First-principles data

Crystal	Space group	System	Functional	Remark	Result
copper	Fm-3m	substitutional Ti-P pair (both on Cu sites), 108-site supercell, pair separation 2.52 Å, lattice-site separation 2.53 Å, 4 common host neighbors	RPBE on rescaled r2SCAN geometries	the same calculation in r2SCAN missed its lab check on indium's pairs in Cu and Ag	binding energy (positive for attraction) 0.320 eV
Ti adatom on free-standing 1H-phase MoS2 monolayer under 2% biaxial tension with a top-face and a bottom-face S vacancy placed as close as possible	-	-	rev-vdW-DF2 on r2SCAN+rVV10 geometries	the same calculation in r2SCAN+rVV10 missed its lab check	adsorption energy at the most stable site, relative to the isolated atom (positive = bound) 5.48 eV; energy at the top of the pass-through barrier, relative to the atom far from the sheet -2.87 eV; ΔE_min (ref. adatom on pristine sheet) -2.74 eV; energy at the through-sheet saddle point with respect to an adatom on the defect-free sheet -0.13 eV